Computed values

Crystal; Space group; Case; Method; Remark; Result
LaF; P-3m1; -; r²SCAN; -; volume 23 Å³ per atom
Ti2GeO3; C2; -; r²SCAN+U; -; net moment 0.0 μB per atom
LiV2Co2Pd7; P4/mmm; double counting: fixed, bands: r2scan, kelvin: 600; r²SCAN+DMFT at 600 K with a fixed double counting, paramagnetic; -; "paramagnet's gap by DMFT 0.0 eV; paramagnet's largest lasting local moment along one axis by DMFT 0.59 μB"
Ru2SiO6; Pnma; -; r²SCAN; -; volume 11 Å³ per atom
PdSi6; Cm; -; r²SCAN; -; energy of formation -0.1 eV per atom
V2CoH6; Immm; -; r²SCAN; -; "shear modulus 60 GPa; Young's modulus 155 GPa"
Al3Sn2F17; Cm; -; HSE; -; calculated least direct gap 6.06 eV
Ta3AgSi; P4bm; -; r²SCAN; -; net moment 0.0 μB per atom
AgAuO2H2; P1; -; r²SCAN+rVV10; -; volume 12 Å³ per atom
Cu5Si2S; C2/m; -; r²SCAN; -; net moment 0.0 μB per atom
MgHg3O4; C2/m; -; r²SCAN+rVV10; -; energy of formation -1.0 eV per atom
Al2TiS4; P-3m1; -; r²SCAN+rVV10; the magnetic order is undecided; "largest atomic moment 1.18 μB; magnetisation 0.00 T; size of the spin polarisation at Fermi level 0.00 %"